Crystal & Symmetry & Case & Theory & Remark & Result \\
\hline
Al6Ca4O13 & I-43m, #217 & - & r2SCAN & - & average second-order on-site IFC of Ca atoms 140 N/m; average second-order on-site IFC of Al atoms 478 N/m; average second-order on-site IFC of O atoms 271 N/m \\
MgNa2O12Si5 & P2/c, #13 & holes & HSE06 with spin–orbit coupling & The holes are so heavy that they may hop rather than move in bands, which the calculation assumes & peak relaxation-time-normalized power factor at 300 K 5.5 ×10¹⁰ W/(m K² s); peak relaxation-time-normalized power factor at 600 K 7.1 ×10¹⁰ W/(m K² s); peak relaxation-time-normalized power factor at 900 K 7.5 ×10¹⁰ W/(m K² s) \\
CoNi8 & I4/mmm & - & r2SCAN & - & dν/dP of the highest-wavenumber mode 2.5 cm-1/GPa; Grüneisen parameter of the highest-frequency mode 1.99; minimum mode Grüneisen parameter for frequencies at or above 50 cm-1 1.52; modulus of volume elasticity 224 GPa \\
Ba2FN & R-3m, #166 & holes & r2SCAN with spin–orbit coupling & The undoped crystal's own electrons and holes change the coefficient by 10 μV/K or more up to 10¹⁹ per cm³ at 900 K, and the second set's often at heavier doping and lower temperature too. Those values, of which some even have their sign reversed, hang on the gap, and on giving electrons and holes the same relaxation time. r2SCAN usually makes a gap too narrow. HSE06 gives these bands a gap of 1.89 eV & Seebeck coefficient (1e+18 cm⁻³ doping, 900 K) -261 uV/K; Seebeck coefficient (1e+19 cm⁻³ doping, 900 K) 641 uV/K; Seebeck coefficient (1e+20 cm⁻³ doping, 900 K) 490 uV/K; Seebeck coefficient (1e+21 cm⁻³ doping, 900 K) 292 uV/K \\
BO3Y & Cmcm, #63 & electrons & r2SCAN with spin–orbit coupling & - & peak relaxation-time-normalized power factor at 300 K 11 ×10¹⁰ W/(m K² s); peak relaxation-time-normalized power factor at 600 K 26 ×10¹⁰ W/(m K² s); peak relaxation-time-normalized power factor at 900 K 38 ×10¹⁰ W/(m K² s) \\
MnNiO6Te & P42nm, #102 & at a temperature of 600 K & r2SCAN+U & - & lattice contribution to the thermal conductivity along a within one grain of size 100 nm 7.7 W/m·K; κL ∥ b (within one 100 nm grain) 7.7 W/m·K; single-grain lattice thermal conductivity κl (c axis, 100 nm grain) 8.3 W/m·K \\
AgCdInS3 & Cm, #8 & In 3d core level, reference: indium, in space group 139 & r2SCAN & - & binding energy relative to the valence band maximum 444.58 eV; BE shift 0.68 eV; initial-state shift -0.25 eV; final-state screening contribution to the chemical shift 0.92 eV \\
PbBrF & P4/nmm & - & r2SCAN & - & root-mean-square displacement of Pb along one axis at 0 K 0.041 Å; root-mean-square displacement of Br along one axis at 0 K 0.051 Å; root-mean-square displacement of F along one axis at 0 K 0.069 Å \\
Bi2ClO4Tm & P4/mmm, #123 & - & r2SCAN & - & root-mean-square displacement of Tm along one axis at 0 K 0.031 Å; root-mean-square displacement of Bi along one axis at 0 K 0.029 Å; root-mean-square displacement of O along one axis at 0 K 0.055 Å; root-mean-square displacement of Cl along one axis at 0 K 0.064 Å \\
GaO3Sc & C2/c, #15 & at a temperature of 600 K & r2SCAN & - & median phonon mean free path for heat conduction 39 nm; median phonon group velocity (heat-carrying modes) 3.7 km s⁻¹; median phonon lifetime (heat-carrying modes) 9.7 ps \\
Nb2O7Ti & Cm, #8 & electrons & r2SCAN with spin–orbit coupling & - & peak relaxation-time-normalized power factor at 300 K 6.0 ×10¹⁰ W/(m K² s); peak relaxation-time-normalized power factor at 600 K 9.9 ×10¹⁰ W/(m K² s); peak relaxation-time-normalized power factor at 900 K 13 ×10¹⁰ W/(m K² s) \\
murdochite-type Ni6MnO8 & Fm-3m & at 600 K & r2SCAN+U & - & ω at 50% κph accumulation (100 nm grains) 102 cm^-1; ω at 90% κph accumulation (100 nm grains) 268 cm^-1 \\